Relaxed structures from a DFT study of these cases:
- Si on Ga's site with added H near the interface of Al2O3 on GaN(0001)
- Si on Ga's site near the interface of Al2O3 on GaN(0001)

They can include metastable forms and reference structures, such as a clean host or a free molecule. Learned potentials proposed many of the starting structures, and made any amorphous part.

A periodic cell (Al52Ga74H5N75O79Si, charge +2), relaxed in r2SCAN:
286
Lattice="11.4785 0 0 -0.4415 11.47 0 -0.3313 -0.3754 23.6772" pbc="T T T"
N 7.858 5.492 0.047
N 0.793 10.085 0.038
N 8.734 2.452 0.112
N 2.519 3.999 0.073
N 10.945 4.781 0.125
N 6.535 0.165 0.236
N 0.333 1.678 0.196
N 4.743 6.259 0.178
N 6.962 8.55 0.16
N 3.898 9.358 0.2
N 1.681 7.054 0.251
N 10.036 7.826 0.294
N 9.154 10.883 0.295
Ga 5.156 1.478 0.662
Ga 2.156 2.19 0.688
Ga 7.349 3.732 0.663
Ga 4.307 4.455 0.733
Ga 2.54 10.622 0.739
Ga 8.296 0.728 0.843
Ga 10.47 3 0.755
Ga 1.219 5.232 0.784
Ga 9.57 5.999 0.796
Ga 6.555 6.744 0.761
Ga 3.475 7.565 0.813
Ga 0.336 8.353 0.797
Ga 5.667 9.822 0.82
Ga 10.966 11.328 0.795
Ga 8.682 9.078 0.884
N 5.18 1.429 2.667
N 2.109 2.195 2.673
N 10.5 2.958 2.717
N 7.394 3.724 2.677
N 4.302 4.472 2.703
N 1.22 5.258 2.744
N 6.53 6.782 2.729
N 0.346 8.327 2.74
N 2.532 10.608 2.73
N 8.286 0.683 2.778
N 9.614 6.017 2.767
N 3.42 7.549 2.774
N 8.73 9.078 2.825
N 5.648 9.845 2.769
N 10.96 11.355 2.756
Ga 3.428 0.931 3.331
Ga 0.353 1.687 3.345
Ga 5.639 3.204 3.317
Ga 2.546 3.969 3.34
Ga 7.837 5.492 3.347
Ga 4.767 6.248 3.316
Ga 1.638 7.04 3.346
Ga 6.506 0.18 3.356
Ga 8.723 2.478 3.356
Ga 10.933 4.731 3.367
Ga 10.072 7.799 3.368
Ga 6.957 8.557 3.393
Ga 3.873 9.349 3.354
Ga 0.79 10.084 3.385
Ga 9.176 10.88 3.386
N 6.516 0.169 5.315
N 3.404 0.906 5.307
N 0.351 1.653 5.313
N 8.736 2.463 5.318
N 5.641 3.211 5.289
N 2.525 3.996 5.311
N 10.929 4.725 5.327
N 7.859 5.529 5.309
N 4.752 6.263 5.276
N 6.991 8.576 5.349
N 3.87 9.32 5.334
N 9.189 10.872 5.342
N 1.525 7.122 5.354
N 10.208 7.841 5.386
N 0.757 9.94 5.399
Ga 3.405 7.508 5.816
Ga 8.289 0.679 5.946
Ga 5.184 1.435 5.939
Ga 7.409 3.735 5.942
Ga 4.312 4.478 5.913
Ga 6.524 6.79 5.937
Ga 5.648 9.859 5.938
Ga 2.095 2.197 5.96
Ga 10.503 2.934 5.969
Ga 1.187 5.239 5.975
Ga 9.623 6.006 5.962
Si 0.341 8.304 5.968
Ga 8.761 9.097 5.974
Ga 2.558 10.595 5.964
Ga 10.942 11.359 5.994
N 3.325 7.353 7.774
N 0.353 8.304 7.765
N -0.055 -0.111 7.942
N 8.329 0.681 7.9
N 5.179 1.449 7.893
N 2.081 2.213 7.92
N 10.517 2.935 7.928
N 7.414 3.743 7.894
N 4.308 4.508 7.858
N 1.175 5.218 7.936
N 9.605 6.017 7.905
N 6.535 6.827 7.883
H 3.293 8.36 7.886
N 8.772 9.091 7.916
N 5.688 9.92 7.898
N 2.543 10.642 7.923
Ga 8.745 2.464 8.544
Ga 5.638 3.242 8.503
Ga 2.565 3.983 8.54
Ga 4.798 6.27 8.491
Ga 6.994 8.613 8.532
Ga 6.58 0.272 8.563
Ga 3.408 1.008 8.586
Ga 0.343 1.665 8.635
Ga 10.877 4.719 8.585
Ga 7.837 5.529 8.557
Ga 1.582 6.978 8.56
Ga 10.051 7.78 8.562
Ga 0.794 10.075 8.607
Ga 9.207 10.881 8.583
Ga 4.031 9.833 8.745
N 5.63 3.262 10.424
N 4.779 6.335 10.396
N 6.497 0.26 10.503
N 3.399 0.932 10.531
N 8.744 2.459 10.476
N 2.599 3.986 10.492
N 10.872 4.745 10.548
N 7.811 5.544 10.513
N 1.688 7.04 10.512
N 10.087 7.757 10.504
N 6.998 8.675 10.453
N 3.88 9.415 10.539
N 9.224 10.89 10.518
N 0.348 1.634 10.62
N 0.805 10.005 10.553
Ga 1.219 5.216 11.008
Ga 7.394 3.726 11.054
Ga 4.376 4.563 11.073
Ga 6.512 6.875 11.086
Ga 3.486 7.591 11.069
Ga 8.792 9.111 11.092
Ga 5.699 9.944 11.142
Ga 8.299 0.683 11.19
Ga 5.151 1.533 11.178
Ga 2.12 2.225 11.208
Ga 10.477 2.93 11.159
Ga 2.511 10.636 11.246
Ga 9.535 6.025 11.279
Ga 0.337 8.236 11.266
Ga -0.509 11.273 11.304
H 8.321 0.594 12.718
O 1.107 5.044 12.829
O 6.578 7.416 12.833
O 4.783 1.94 12.943
O 7.316 3.364 12.866
O 4.782 4.793 12.902
O 3.877 7.531 12.864
O 9.085 8.959 12.909
O 5.334 10.042 12.916
O 1.84 2.465 13.032
O 10.399 3.013 13.079
O 9.035 6.142 13.122
O 0.232 7.849 13.142
O -0.239 10.704 13.083
O 2.541 10.831 13.093
Al 8.139 7.684 13.674
Al 5.606 3.312 13.753
Al 0.515 3.605 13.8
Al 5.288 8.418 13.83
Al 8.725 2.914 13.895
Al 4.04 6.089 13.902
Al 0.85 6.388 13.948
Al 4.137 10.948 13.981
Al 10.567 9.201 14.087
Al 1.126 11.124 14.325
Al 2.857 2.392 14.513
O 8.665 1.338 14.745
O 2.446 6.203 14.746
O -0.273 5.232 14.825
Al 9.35 5.747 14.914
O 6.966 8.645 14.852
O 5.558 0.497 15.026
O 4.13 3.595 14.982
O 5.083 6.889 15.048
O 4.237 9.45 14.982
O 9.647 7.637 15.089
O 3.084 0.719 15.181
O 0.434 0.772 15.2
O 6.668 2.99 15.219
O 8.978 4.036 15.179
O 0.699 9.594 15.222
O 9.44 10.261 15.209
O 1.38 3.134 15.344
Al 10.154 0.517 15.383
Al 7.045 1.192 15.606
O 7.531 5.965 15.638
Al 7.96 9.662 15.947
Al 6.503 7.338 16.129
Al 7.46 4.243 16.283
Al 4.527 0.858 16.516
Al 2.443 6.516 16.493
Al 0.636 2.007 16.646
Al -0.137 5.117 16.64
O 7.268 11.117 16.574
Al 4.332 3.973 16.715
Al 4.079 9.185 16.675
O 10.329 1.504 16.83
O 0.743 6.596 16.823
O 2.614 8.229 16.846
Al 0.965 9.038 16.882
O 9.739 5.842 16.954
Al 9.608 7.623 17.028
O 7.963 8.286 17.079
O 6.163 1.469 17.221
O 3.808 2.374 17.267
O 5.911 4.542 17.35
O 3.206 5.217 17.404
O 5.332 8.069 17.352
O 10.746 8.919 17.432
O 0.062 3.611 17.507
O 3.991 10.776 17.475
O 8.499 3.84 17.767
Al 9.527 2.464 18.039
Al 7.141 0.378 18.096
O 1.523 1.409 18.124
O 1.543 9.842 18.461
Al 9.053 5.373 18.7
O 8.491 1.193 18.776
Al 3.278 2.317 18.954
O 9.684 7.225 19.004
Al 5.068 7.684 19.064
Al 10.27 9.327 19.112
Al 1.536 -0.026 19.194
Al 5.881 4.64 19.18
O 5.907 10.803 19.268
O -0.63 11.04 19.299
Al 0.309 3.487 19.381
O 2.138 3.682 19.374
Al 2.918 5.33 19.375
O 4.638 6.016 19.415
O 1.653 6.647 19.439
O 3.743 8.82 19.435
O 8.682 10.132 19.377
Al 4.096 10.659 19.375
O 10.56 2.217 19.489
O 10.695 4.97 19.458
O 3.391 0.603 19.608
Al 1.936 8.451 19.648
Al 9.868 0.516 19.691
O 4.802 3.271 19.66
O 7.52 5.209 19.703
Al -0.211 6.678 19.828
O 6.491 8.1 19.946
Al 7.112 9.692 19.877
O 0.101 8.514 20.084
O 1.576 -0.286 21.137
O 6.724 2.078 21.345
O 0.525 3.624 21.314
O 3.03 5.152 21.308
O 3.975 10.622 21.34
O 9.331 0.636 21.425
Al 5.232 2.936 21.533
O 5.794 4.767 21.544
O 2.031 8.64 21.475
O 3.404 2.286 21.562
O 8.95 3.857 21.583
Al 7.59 5.128 21.637
O 10.778 6.323 21.569
Al 3.159 0.457 21.669
O 8.01 6.915 21.733
O 7.237 9.759 21.65
Al 2.228 3.643 21.846
O 4.825 7.641 21.758
O 10.023 9.262 21.759
Al 0.469 9.589 21.756
Al 8.339 2.131 21.895
Al 10.596 4.519 21.909
Al 6.625 8.069 21.887
Al 4.47 5.895 21.985
Al 3.656 9 22.01
Al 9.615 7.526 22.14
Al 8.763 10.479 22.145
H 6.239 -0.241 22.891
H -0.021 1.274 22.852
H 1.358 6.701 22.906
N 3.087 0.504 23.659
N 5.259 2.856 23.654

A periodic cell (Al52Ga74H5N75O79Si, charge +1, net moment 1 μB), relaxed in r2SCAN:
286
Lattice="11.4785 0 0 -0.4415 11.47 0 -0.3313 -0.3754 23.6772" pbc="T T T"
N 7.869 5.494 0.032
N 0.789 10.095 0.016
N 8.74 2.459 0.098
N 2.523 4.002 0.057
N 10.949 4.787 0.109
N 6.973 8.555 0.139
N 6.544 0.179 0.209
N 0.335 1.686 0.184
N 4.746 6.268 0.188
N 3.902 9.362 0.209
N 1.693 7.064 0.268
N 10.039 7.831 0.277
N 9.156 10.888 0.283
Ga 5.16 1.483 0.656
Ga 2.157 2.195 0.683
Ga 7.356 3.736 0.659
Ga 4.309 4.449 0.718
Ga 6.574 6.751 0.744
Ga 2.53 10.64 0.715
Ga 8.302 0.737 0.836
Ga 10.473 3.008 0.752
Ga 1.22 5.229 0.768
Ga 9.58 6.004 0.791
Ga 3.486 7.574 0.835
Ga 0.331 8.368 0.78
Ga 5.689 9.838 0.791
Ga 10.965 11.339 0.789
Ga 8.69 9.085 0.877
N 5.185 1.433 2.654
N 2.108 2.209 2.662
N 10.503 2.966 2.71
N 7.399 3.731 2.668
N 4.305 4.458 2.681
N 1.218 5.25 2.724
N 6.559 6.791 2.705
N 0.333 8.349 2.72
N 5.68 9.866 2.731
N 2.515 10.643 2.693
N 10.96 11.367 2.746
N 8.294 0.695 2.767
N 9.627 6.025 2.759
N 8.733 9.088 2.814
N 3.429 7.562 2.858
Ga 3.427 0.955 3.334
Ga 5.649 3.199 3.323
Ga 2.548 3.974 3.347
Ga 4.829 6.202 3.267
Ga 1.575 7.031 3.297
Ga 3.897 9.453 3.282
Ga 6.52 0.197 3.361
Ga 0.355 1.696 3.35
Ga 8.729 2.485 3.362
Ga 10.935 4.732 3.378
Ga 7.856 5.494 3.352
Ga 10.067 7.81 3.377
Ga 6.965 8.568 3.393
Ga 0.788 10.1 3.388
Ga 9.178 10.891 3.39
N 4.783 6.255 5.25
N 6.522 0.178 5.312
N 3.404 0.919 5.3
N 0.356 1.663 5.313
N 8.743 2.471 5.32
N 5.643 3.221 5.288
N 2.531 4.008 5.311
N 10.95 4.738 5.334
N 7.87 5.536 5.309
N 1.535 7.138 5.34
Ga 3.433 7.568 5.254
N 6.995 8.581 5.34
N 3.888 9.398 5.266
N 9.189 10.88 5.339
N 10.219 7.848 5.385
N 0.757 9.949 5.388
Ga 5.184 1.439 5.948
Ga 4.312 4.485 5.928
Ga 8.289 0.687 5.963
Ga 2.1 2.205 5.977
Ga 10.51 2.944 5.981
Ga 7.413 3.741 5.951
Ga 1.21 5.257 6.001
Ga 9.635 6.013 5.974
Ga 6.541 6.8 5.953
Si 0.347 8.322 5.979
Ga 8.765 9.106 5.983
Ga 5.66 9.869 5.964
Ga 2.549 10.615 5.984
Ga 10.939 11.372 6.002
H 3.304 7.699 7.144
N 0.353 8.309 7.769
N -0.071 -0.101 7.945
N 8.296 0.67 7.913
N 5.173 1.45 7.893
N 2.094 2.209 7.933
N 10.519 2.946 7.938
N 7.415 3.743 7.899
N 4.311 4.518 7.866
N 9.611 6.021 7.913
N 6.535 6.817 7.891
N 8.765 9.092 7.921
N 5.632 9.884 7.907
N 2.537 10.628 7.921
N 1.212 5.268 7.959
N 3.41 7.595 8.144
Ga 8.736 2.453 8.548
Ga 5.637 3.232 8.509
Ga 4.8 6.269 8.528
Ga 6.975 8.618 8.53
Ga 6.518 0.213 8.565
Ga 3.421 0.948 8.59
Ga 0.35 1.671 8.639
Ga 2.572 3.982 8.557
Ga 10.897 4.735 8.593
Ga 7.842 5.526 8.564
Ga 1.611 7.038 8.632
Ga 10.052 7.787 8.57
Ga 3.887 9.437 8.621
Ga 0.793 10.09 8.602
Ga 9.192 10.886 8.589
N 5.63 3.258 10.432
N 4.782 6.321 10.435
N 6.49 0.254 10.508
N 3.396 0.928 10.539
N 8.74 2.454 10.481
N 2.6 3.981 10.511
N 7.816 5.538 10.52
N 10.083 7.759 10.516
N 6.99 8.668 10.454
N 3.862 9.394 10.53
N 9.218 10.889 10.526
N 0.346 1.633 10.628
N 10.874 4.741 10.558
N 1.677 7.035 10.58
N 0.801 10.006 10.557
Ga 1.218 5.21 11.025
Ga 7.393 3.721 11.057
Ga 4.377 4.555 11.091
Ga 6.514 6.87 11.09
Ga 3.487 7.594 11.106
Ga 8.778 9.112 11.093
Ga 5.65 9.934 11.096
Ga 8.282 0.674 11.187
Ga 5.146 1.524 11.177
Ga 2.122 2.215 11.213
Ga 10.473 2.924 11.155
Ga 2.53 10.623 11.227
Ga 9.537 6.022 11.279
Ga 0.33 8.245 11.286
Ga -0.51 11.27 11.3
H 8.316 0.609 12.718
O 1.103 5.032 12.849
O 6.585 7.395 12.845
O 4.783 1.944 12.947
O 7.315 3.368 12.876
O 4.779 4.785 12.925
O 3.879 7.514 12.901
O 9.084 8.961 12.917
O 5.349 10.011 12.902
O 1.832 2.456 13.047
O 10.393 3.005 13.086
O 9.035 6.138 13.131
O -0.238 10.702 13.087
O 2.554 10.842 13.099
O 0.223 7.855 13.175
Al 8.144 7.681 13.672
Al 5.603 3.312 13.752
Al 0.506 3.591 13.801
Al 5.297 8.392 13.823
Al 8.724 2.905 13.892
Al 4.031 6.071 13.929
Al 0.84 6.381 13.953
Al 4.164 10.906 13.951
Al 10.571 9.206 14.083
Al 1.132 11.144 14.315
Al 2.844 2.403 14.526
O 8.651 1.334 14.755
O -0.29 5.235 14.833
O 2.431 6.199 14.769
Al 9.341 5.739 14.913
O 6.967 8.63 14.861
O 5.532 0.482 15.018
O 4.117 3.601 14.996
O 4.244 9.429 14.979
O 5.084 6.866 15.07
O 9.647 7.629 15.103
O 3.044 0.746 15.221
O 0.415 0.787 15.177
O 6.652 2.983 15.228
O 8.976 4.022 15.187
O 0.709 9.627 15.235
O 9.439 10.252 15.218
Al 10.141 0.509 15.375
O 1.361 3.148 15.362
Al 7.023 1.181 15.598
O 7.532 5.951 15.651
Al 7.958 9.65 15.951
Al 6.504 7.325 16.133
Al 7.46 4.23 16.287
Al 4.498 0.849 16.506
Al 2.422 6.501 16.515
Al 0.625 1.984 16.639
Al -0.157 5.078 16.637
O 7.251 11.103 16.567
Al 4.336 3.969 16.724
Al 4.071 9.168 16.668
O 10.325 1.457 16.844
O 0.741 6.522 16.89
O 2.591 8.223 16.855
Al 0.975 9.096 16.891
O 9.73 5.832 16.969
Al 9.619 7.617 17.021
O 7.97 8.278 17.089
O 6.143 1.453 17.213
O 3.807 2.375 17.281
O 5.915 4.537 17.358
O 3.219 5.216 17.421
O 5.33 8.066 17.353
O 10.764 8.908 17.436
O 0.005 3.571 17.514
O 3.976 10.762 17.465
O 8.497 3.828 17.775
Al 9.544 2.462 18.032
Al 7.136 0.377 18.085
O 1.509 1.405 18.126
O 1.555 9.86 18.474
Al 9.055 5.367 18.699
O 8.485 1.193 18.767
Al 3.292 2.323 18.968
O 9.695 7.231 19.013
Al 5.068 7.682 19.062
Al 10.262 9.306 19.116
Al 1.526 -0.019 19.203
Al 5.886 4.645 19.181
O 5.9 10.802 19.258
O -0.635 11.024 19.307
Al 0.305 3.471 19.383
O 2.134 3.682 19.371
Al 2.925 5.328 19.374
O 4.645 6.017 19.423
O 3.744 8.816 19.432
O 8.675 10.128 19.355
Al 4.088 10.656 19.36
O 10.556 2.202 19.501
O 10.697 4.963 19.464
O 1.668 6.647 19.456
O 3.396 0.607 19.606
Al 1.943 8.451 19.648
Al 9.858 0.504 19.677
O 4.806 3.281 19.665
O 7.523 5.213 19.702
Al -0.196 6.672 19.818
O 6.492 8.1 19.941
Al 7.107 9.694 19.864
O 0.114 8.513 20.08
O 1.577 -0.277 21.131
O 6.729 2.085 21.332
O 0.526 3.616 21.31
O 3.036 5.15 21.309
O 3.976 10.62 21.334
O 9.323 0.631 21.413
O 3.407 2.29 21.545
Al 5.238 2.942 21.537
O 5.797 4.776 21.547
O 2.035 8.647 21.477
O 8.954 3.859 21.57
Al 7.595 5.129 21.635
O 10.79 6.326 21.562
O 7.236 9.762 21.636
Al 3.165 0.462 21.659
O 8.015 6.916 21.718
O 10.018 9.263 21.734
Al 0.467 9.594 21.741
Al 2.23 3.642 21.837
O 4.826 7.644 21.757
Al 8.345 2.133 21.883
Al 10.599 4.522 21.894
Al 6.63 8.07 21.873
Al 4.471 5.9 21.988
Al 3.659 9.002 22.013
Al 9.62 7.526 22.124
Al 8.76 10.48 22.136
H -0.02 1.284 22.839
H 6.25 -0.214 22.864
H 1.395 6.719 22.923
N 3.092 0.515 23.639
N 5.265 2.86 23.636

A periodic cell (Al52Ga74H5N75O79Si, charge +1, net moment 1 μB), relaxed in r2SCAN:
286
Lattice="11.4785 0 0 -0.4415 11.47 0 -0.3313 -0.3754 23.6772" pbc="T T T"
N 7.864 5.5 0.049
N 0.795 10.092 0.033
N 8.741 2.46 0.111
N 2.525 4.008 0.082
N 10.953 4.79 0.13
N 6.54 0.176 0.23
N 0.337 1.688 0.194
N 4.748 6.267 0.174
N 1.687 7.06 0.246
N 6.969 8.555 0.156
N 3.905 9.367 0.194
N 10.044 7.832 0.29
N 9.156 10.888 0.29
Ga 5.16 1.487 0.668
Ga 2.16 2.197 0.697
Ga 7.355 3.74 0.671
Ga 4.313 4.469 0.748
Ga 2.544 10.63 0.738
Ga 8.3 0.735 0.845
Ga 10.474 3.01 0.763
Ga 1.225 5.243 0.797
Ga 9.576 6.008 0.805
Ga 6.556 6.751 0.77
Ga 3.482 7.573 0.814
Ga 0.343 8.357 0.802
Ga 5.675 9.831 0.817
Ga 10.968 11.337 0.793
Ga 8.689 9.082 0.887
N 5.184 1.443 2.666
N 2.112 2.206 2.674
N 10.505 2.971 2.72
N 7.399 3.734 2.679
N 4.307 4.492 2.716
N 6.528 6.79 2.736
N 0.357 8.331 2.74
N 2.534 10.621 2.719
N 10.959 11.371 2.747
N 8.29 0.694 2.775
N 1.228 5.271 2.751
N 9.619 6.028 2.771
N 3.427 7.563 2.764
N 8.739 9.085 2.823
N 5.66 9.856 2.757
Ga 3.43 0.939 3.337
Ga 5.641 3.218 3.328
Ga 6.509 0.189 3.361
Ga 0.357 1.698 3.352
Ga 8.727 2.487 3.365
Ga 2.551 3.98 3.354
Ga 10.941 4.745 3.381
Ga 7.84 5.504 3.357
Ga 4.76 6.273 3.353
Ga 1.659 7.054 3.37
Ga 10.085 7.81 3.385
Ga 6.963 8.567 3.4
Ga 3.881 9.361 3.351
Ga 0.79 10.097 3.379
Ga 9.177 10.889 3.391
N 6.518 0.185 5.312
N 3.404 0.921 5.302
N 0.353 1.668 5.316
N 8.74 2.472 5.323
N 5.64 3.228 5.293
N 2.529 4.002 5.319
N 10.939 4.737 5.337
N 7.864 5.538 5.314
N 4.736 6.301 5.312
N 7.002 8.582 5.346
N 3.896 9.363 5.298
N 9.181 10.883 5.341
N 1.547 7.12 5.363
N 10.226 7.851 5.392
N 0.727 9.972 5.366
Ga 5.181 1.444 5.946
Ga 7.41 3.744 5.95
Ga 4.312 4.501 5.928
Ga 11.373 -0.095 5.994
Ga 8.283 0.687 5.961
Ga 2.1 2.204 5.976
Ga 10.507 2.947 5.979
Ga 1.203 5.255 5.991
Ga 9.632 6.021 5.97
Ga 6.526 6.799 5.951
Ga 3.425 7.59 5.951
Si 0.374 8.325 5.986
Ga 8.771 9.101 5.979
Ga 5.659 9.872 5.953
Ga 2.553 10.607 5.972
H 2.094 8.835 6.815
N 0.323 8.303 7.789
N -0.076 -0.1 7.94
N 8.292 0.667 7.911
N 5.175 1.449 7.89
N 2.093 2.204 7.932
N 10.519 2.945 7.936
N 7.415 3.738 7.897
N 4.313 4.506 7.868
N 9.607 6.015 7.91
N 6.542 6.811 7.891
N 3.435 7.561 7.909
N 8.764 9.09 7.918
N 5.634 9.88 7.898
N 2.535 10.643 7.93
N 1.211 5.26 7.95
Ga 8.736 2.449 8.544
Ga 5.637 3.231 8.505
Ga 2.573 3.979 8.545
Ga 4.78 6.284 8.496
Ga 6.973 8.614 8.517
Ga 3.875 9.367 8.55
Ga 6.511 0.203 8.557
Ga 3.426 0.95 8.59
Ga 0.349 1.669 8.633
Ga 10.9 4.738 8.584
Ga 7.839 5.522 8.558
Ga 1.679 7.042 8.564
Ga 10.04 7.778 8.572
Ga 0.786 10.094 8.6
Ga 9.188 10.882 8.582
N 5.631 3.253 10.428
N 4.78 6.318 10.412
N 6.989 8.665 10.443
N 6.486 0.249 10.5
N 3.398 0.927 10.537
N 8.74 2.451 10.478
N 2.599 3.978 10.499
N 10.875 4.741 10.55
N 7.815 5.534 10.515
N 1.688 7.036 10.53
N 10.078 7.755 10.514
N 3.855 9.375 10.477
N 0.797 10.006 10.549
N 9.216 10.886 10.52
N 0.346 1.631 10.621
Ga 1.222 5.217 11.001
Ga 10.475 2.924 11.148
Ga 7.393 3.718 11.052
Ga 4.377 4.554 11.074
Ga 6.51 6.868 11.074
Ga 3.488 7.587 11.082
Ga 8.773 9.109 11.087
Ga 5.635 9.924 11.068
Ga 8.278 0.669 11.18
Ga 5.147 1.521 11.172
Ga 2.122 2.215 11.206
Ga 2.537 10.611 11.201
Ga 9.535 6.019 11.273
Ga 0.336 8.236 11.256
Ga -0.512 11.268 11.293
H 8.313 0.602 12.712
O 1.106 5.039 12.829
O 6.58 7.393 12.831
O 4.787 1.939 12.943
O 7.318 3.368 12.87
O 4.776 4.782 12.91
O 3.873 7.509 12.881
O 9.08 8.956 12.909
O 5.327 10.006 12.876
O 1.836 2.462 13.037
O 10.398 3.009 13.077
O 9.036 6.135 13.123
O 0.229 7.852 13.148
O -0.242 10.701 13.078
O 2.551 10.833 13.076
Al 5.606 3.311 13.746
Al 8.138 7.676 13.662
Al 0.512 3.599 13.792
Al 5.289 8.393 13.807
Al 8.728 2.907 13.886
Al 4.03 6.069 13.914
Al 0.845 6.384 13.939
Al 4.156 10.912 13.941
Al 10.569 9.2 14.071
Al 1.133 11.135 14.3
Al 2.849 2.4 14.517
O 8.659 1.334 14.746
O -0.282 5.234 14.822
O 2.432 6.198 14.759
O 6.966 8.63 14.847
Al 9.345 5.74 14.908
O 5.545 0.475 15.009
O 4.122 3.601 14.987
O 4.243 9.431 14.969
O 5.082 6.868 15.055
O 9.654 7.628 15.092
O 3.059 0.736 15.197
O 0.423 0.781 15.171
O 6.657 2.982 15.221
O 8.981 4.023 15.18
O 0.709 9.618 15.222
O 9.441 10.249 15.206
Al 10.148 0.505 15.368
O 1.365 3.144 15.354
Al 7.031 1.179 15.591
O 7.531 5.95 15.639
Al 7.96 9.648 15.94
Al 6.503 7.325 16.121
Al 7.464 4.229 16.283
Al 4.51 0.845 16.497
Al 2.425 6.5 16.507
Al 0.629 1.981 16.632
Al -0.155 5.076 16.631
O 7.262 11.103 16.561
Al 4.342 3.969 16.717
Al 4.073 9.168 16.66
O 10.33 1.45 16.838
O 2.592 8.223 16.845
O 0.744 6.519 16.885
Al 0.976 9.095 16.884
O 9.731 5.832 16.956
Al 9.621 7.616 17.017
O 7.971 8.276 17.076
O 6.152 1.45 17.206
O 3.814 2.371 17.269
O 5.33 8.062 17.346
O 5.92 4.534 17.358
O 3.225 5.217 17.412
O 10.764 8.912 17.431
O -0.001 3.566 17.507
O 3.98 10.762 17.461
O 8.503 3.826 17.77
Al 9.558 2.464 18.026
Al 7.147 0.376 18.081
O 1.517 1.399 18.114
O 1.554 9.858 18.47
Al 9.058 5.366 18.695
O 8.494 1.195 18.763
Al 3.287 2.321 18.954
O 9.695 7.229 19.003
Al 5.071 7.683 19.06
Al 10.267 9.311 19.112
Al 1.531 -0.018 19.202
Al 5.888 4.641 19.184
O 5.906 10.804 19.256
O -0.631 11.028 19.307
Al 0.307 3.478 19.386
O 2.132 3.681 19.355
Al 2.926 5.325 19.373
O 4.647 6.016 19.421
O 3.747 8.819 19.429
O 8.679 10.128 19.363
Al 4.092 10.66 19.36
O 10.565 2.204 19.502
O 10.702 4.966 19.453
O 1.67 6.647 19.456
O 3.394 0.61 19.604
Al 1.942 8.451 19.648
Al 9.862 0.508 19.683
O 4.803 3.277 19.664
O 7.529 5.21 19.704
Al -0.198 6.673 19.817
O 6.494 8.101 19.941
Al 7.109 9.695 19.87
O 0.111 8.511 20.08
O 1.578 -0.275 21.138
O 6.728 2.087 21.347
O 0.533 3.627 21.317
O 3.041 5.143 21.306
O 3.978 10.627 21.331
O 9.324 0.634 21.419
Al 5.235 2.944 21.543
O 5.802 4.773 21.542
O 2.037 8.652 21.473
O 3.406 2.291 21.561
O 8.959 3.861 21.585
Al 7.598 5.132 21.642
O 10.784 6.323 21.562
O 7.237 9.762 21.643
Al 3.164 0.462 21.671
O 8.016 6.92 21.728
O 10.024 9.264 21.748
O 4.829 7.646 21.754
Al 0.473 9.595 21.755
Al 8.344 2.135 21.896
Al 2.233 3.647 21.863
Al 10.604 4.524 21.916
Al 6.629 8.071 21.887
Al 4.476 5.899 21.984
Al 3.662 9.007 22.009
Al 9.623 7.528 22.137
Al 8.762 10.48 22.143
H -0.016 1.289 22.849
H 6.242 -0.226 22.885
H 1.361 6.704 22.902
N 3.092 0.513 23.655
N 5.261 2.867 23.656
